{"formula": "amorphous In2O3", "case": "In atom (bonded to 5 O; 3.32 Å from the defect) at interstitial H (charge +1; as a hydroxyl; nearest metals In at 2.5 Å, In at 2.6 Å, In at 2.9 Å, In at 3.1 Å and In at 3.3 Å)", "xc": "LAK on r²SCAN geometries", "remark": "such values missed their lab check, which had only other elements; a learned potential made the glass; the structure isn't a minimum in HSE06", "¹¹⁵In quadrupole coupling C_Q (eQV_zz/h) [MHz]": -123}
{"formula": "a-InGaZnO4 (low density, 4.75 g/cc)", "case": "In atom (bonded to 6 O; 2.76 Å from the defect) at interstitial H (charge -1; as a hydroxyl; nearest metals Ga at 2.4 Å, In at 2.5 Å, In at 2.6 Å, In at 2.8 Å and Ga at 3.0 Å)", "xc": "LAK on r²SCAN geometries", "remark": "such values missed their lab check, which had only other elements; a learned potential made the glass; it may ionize in a larger cell; metals trap two of the electrons, and in HSE06 such forms are almost never as stable as charge +1", "¹¹⁵In quadrupole coupling C_Q (eQV_zz/h) [MHz]": 222}
{"formula": "amorphous In-Ga-Zn oxide (In:Ga:Zn = 10:1:1)", "case": "In atom (with a share of the trapped electrons; neighbours O at 2.11, 2.15, 2.16 and 2.16 Å; nearest metal In at 3.05 Å; 1.97 Å from the defect) at an O vacancy (charge 0; the missing O was bonded to 4 In; nearest metals In at 2.0 Å, In at 2.0 Å, In at 2.5 Å, In at 3.0 Å and Zn at 3.4 Å)", "xc": "DFT-r2SCAN", "remark": "such values missed their lab check, which had only other elements; a learned potential made the glass; it may ionize in a larger cell", "¹¹⁵In quadrupole coupling C_Q (eQV_zz/h) [MHz]": -179, "quadrupolar asymmetry": 0.63}
{"formula": "amorphous ternary oxide containing indium and gallium in a mole ratio of 1 to 1", "case": "In atom (with a share of the trapped electrons; neighbours O at 2.08, 2.09, 2.16 and 2.20 Å; nearest metal In at 2.93 Å; 2.3 Å from the defect) at an O vacancy (charge 0; the missing O was bonded to 2 In and 1 Ga; nearest metals In at 1.8 Å, In at 2.3 Å, Ga at 3.0 Å, Ga at 3.1 Å and Ga at 3.3 Å)", "xc": "HSE06 on r²SCAN geometries", "remark": "such values missed their lab check, which had only other elements; a learned potential made the glass", "¹¹⁵In quadrupole coupling C_Q (eQV_zz/h) [MHz]": -290, "quadrupolar asymmetry": 0.41}
{"formula": "amorphous In-Ga-Zn oxide (In:Ga:Zn = 5:1:3)", "case": "In atom (bonded to 5 O and 1 H; to 6 O without the defect; 2.05 Å from the defect) at an O vacancy holding one H (charge +1; as H on metal; the missing O was bonded to 3 In and 1 Zn; nearest metals Zn at 1.8 Å, In at 2.2 Å, In at 2.3 Å, In at 2.5 Å and In at 3.6 Å)", "xc": "DFT-r2SCAN", "remark": "such values missed their lab check, which had only other elements; a learned potential made the glass", "¹¹⁵In quadrupole coupling C_Q (eQV_zz/h) [MHz]": -228, "quadrupolar asymmetry": 0.46}
{"formula": "amorphous multicomponent oxide with In, Ga and Zn cations in a mole ratio of 1:3:2", "case": "In atom (bonded to 5 O; 2.77 Å from the defect) at interstitial H (charge -1; as a hydroxyl; nearest metals Zn at 2.3 Å, Ga at 2.4 Å, Ga at 2.4 Å, In at 2.8 Å and In at 3.2 Å)", "xc": "HSE06 on r²SCAN geometries", "remark": "such values missed their lab check, which had only other elements; a learned potential made the glass; metals trap two of the electrons, and in HSE06 such forms are almost never as stable as charge +1; includes a lasting rearrangement of the glass", "¹¹⁵In quadrupole coupling C_Q (eQV_zz/h) [MHz]": 171}
{"formula": "amorphous multicomponent oxide with In, Ga and Zn cations in a mole ratio of 2:1:1", "case": "In atom (bonded to 5 O and 1 H; to 6 O without the defect; 2.07 Å from the defect) at an O vacancy holding one H (charge +1; as H on metal; the missing O was bonded to 2 In and 1 Ga; nearest metals In at 2.1 Å, In at 2.1 Å, Ga at 2.8 Å, Zn at 3.7 Å and Ga at 3.9 Å)", "xc": "LAK on r²SCAN geometries", "remark": "such values missed their lab check, which had only other elements; a learned potential made the glass; includes a lasting rearrangement of the glass", "¹¹⁵In quadrupole coupling C_Q (eQV_zz/h) [MHz]": 168}
{"formula": "amorphous multicomponent oxide with In, Ga and Zn cations in a mole ratio of 5:1:6", "case": "In atom (bonded to 4 O and 1 H; to 5 O without the defect; 1.89 Å from the defect) at an O vacancy holding one H (charge +1; as H on metal; the missing O was bonded to 1 In, 1 Ga and 1 Zn; nearest metals Ga at 1.8 Å, In at 2.0 Å, Zn at 2.8 Å, In at 3.4 Å and Zn at 3.7 Å)", "xc": "LAK on r²SCAN geometries", "remark": "such values missed their lab check, which had only other elements; a learned potential made the glass", "¹¹⁵In quadrupole coupling C_Q (eQV_zz/h) [MHz]": -245}
{"formula": "amorphous multicomponent oxide with In, Ga and Zn cations in a mole ratio of 4:1:1", "case": "In atom (bonded to 6 O; 2.78 Å from the defect) at an O vacancy holding two H (charge +2; as one H on metal and a hydroxyl; the missing O was bonded to 4 In; nearest metals In at 2.1 Å, In at 2.2 Å, In at 2.3 Å, In at 2.7 Å and In at 3.6 Å)", "xc": "HSE06 on r²SCAN geometries", "remark": "such values missed their lab check, which had only other elements; a learned potential made the glass; includes a lasting rearrangement of the glass", "¹¹⁵In quadrupole coupling C_Q (eQV_zz/h) [MHz]": 121}
{"formula": "amorphous ternary oxide containing indium and zinc in a mole ratio of 1 to 3", "case": "In atom (bonded to 6 O; 3.65 Å from the defect) at interstitial H (charge -1; as a hydroxyl; nearest metals Zn at 2.3 Å, Zn at 2.5 Å, Zn at 2.6 Å, In at 2.7 Å and Zn at 3.0 Å)", "xc": "DFT-r2SCAN", "remark": "such values missed their lab check, which had only other elements; a learned potential made the glass; it may ionize in a larger cell; metals trap two of the electrons, and in HSE06 such forms are almost never as stable as charge +1", "¹¹⁵In quadrupole coupling C_Q (eQV_zz/h) [MHz]": 190, "quadrupolar asymmetry": 0.58}
{"formula": "amorphous ternary oxide containing indium and gallium in a mole ratio of 3 to 1", "case": "In atom (bonded to 6 O at 2.14 to 2.29 Å), defect-free, quenched sample 3", "xc": "DFT-r2SCAN", "remark": "such values missed their lab check, which had only other elements; a learned potential made the glass", "¹¹⁵In quadrupole coupling C_Q (eQV_zz/h) [MHz]": -172, "quadrupolar asymmetry": 0.72}
{"formula": "amorphous multicomponent oxide with In, Ga and Zn cations in a mole ratio of 1:1:2", "case": "In atom (bonded to 6 O; 3.91 Å from the defect) at interstitial H (charge -1; as H on metal; nearest metals Zn at 1.6 Å, Zn at 1.9 Å, Zn at 2.6 Å, Ga at 2.8 Å and Zn at 3.2 Å)", "xc": "HSE06 on r²SCAN geometries", "remark": "such values missed their lab check, which had only other elements; a learned potential made the glass; usually not the lowest form at this charge", "¹¹⁵In quadrupole coupling C_Q (eQV_zz/h) [MHz]": -312}
{"formula": "amorphous multicomponent oxide with In, Ga and Zn cations in a mole ratio of 4:2:3", "case": "In atom (bonded to 5 O; 3.86 Å from the defect) at interstitial H (charge +1; as a hydroxyl; nearest metals Zn at 2.3 Å, Zn at 2.4 Å, In at 2.7 Å, In at 2.8 Å and Ga at 2.9 Å)", "xc": "LAK on r²SCAN geometries", "remark": "such values missed their lab check, which had only other elements; a learned potential made the glass; the structure isn't a minimum in HSE06; includes a lasting rearrangement of the glass", "¹¹⁵In quadrupole coupling C_Q (eQV_zz/h) [MHz]": 115}